With DFT (PBEsol), we obtain for the band of the O-H stretch of OH bonded to two Hf (one mode per cell) at the reacting site after the step O-H* + MoO2Cl2 → O-MoO2Cl* + HCl on a-HfO$_2$ terminated by OH at an areal density of 6.7 nm⁻² (1.2 nm² cell) (remark: such values missed their lab check in r2SCAN+rVV10; one small patch, and a learned potential made the glass; the product may have lower forms) a band position (harmonic approximation) of 3702 cm⁻¹.